Simulation summary

According to PBEsol, substitutional Pd on the Co site (site 4 of 7) in intermetallic IrCo$_6$ [P$\bar{6}$m2] (x_Pd = 2.08%) has a density of states within about 0.4 eV of the Fermi energy of 1.074 states/eV per atom, an electron spin polarization in an energy window around E$_F$ of -29.35 %, a total magnetic moment per cell of 77.28 μB and a largest local spin magnetic moment μ$_{spin}$ of 1.719 μB.
At the OFR2 level, intermetallic MoRu$_6$Co$_3$ [P3m1] shows a density of states within about 0.4 eV of the Fermi energy of 1.004 states/eV per atom, an electron spin polarization in an energy window around E$_F$ of -11.43 % and a largest local spin magnetic moment μ$_{spin}$ of 1.499 μB.
At the PBEsol level, substitutional N on the O site (site 1 of 2) in six-layer hexagonal barium ruthenate (site fraction 1/18) shows a density of states within about 0.4 eV of the Fermi energy of 0.619 states/eV per atom.
At the OFR2 level, substitutional Lu on the Yb site in intermetallic YbIr$_2$ [Fd$\bar{3}$m] (site fraction 1/8) shows a density of states within about 0.4 eV of the Fermi energy of 0.797 states/eV per atom.
At the HISS level, a neutral Al vacancy in intermetallic Ti$_4$Al$_3$ [Cmmm] (28-atom host supercell) shows a density of states within about 0.4 eV of the Fermi energy of 0.478 states/eV per atom.
According to HSE06, substitutional Al on the Sn site in ordered Sn$_{0.125}$Si$_{0.875}$ [P2$_1$/m] (x_Al = 25%) has a density of states within about 0.4 eV of the Fermi energy of 0.042 states/eV per atom.
At the PBEsol level, Pd4Ni5 [I4/mmm] shows a density of states within about 0.4 eV of the Fermi energy of 1.453 states/eV per atom, an electron spin polarization in an energy window around E$_F$ of -59.95 %, a Voigt–Reuss–Hill shear modulus of 84.92 GPa, a Hill Young's modulus E$_H$ of 224.8 GPa, a single-crystal elastic constant C11 of 348.9 GPa and a single-crystal elastic constant C12 of 112.7 GPa.
According to r²SCAN+rVV10+SOC, substitutional vanadium on the Ta site in TaNb$_2$AlB$_8$ (tantalum niobium aluminum boride) [P6/mmm] (site fraction 1/4) has a density of states within about 0.4 eV of the Fermi energy of 0.258 states/eV per atom.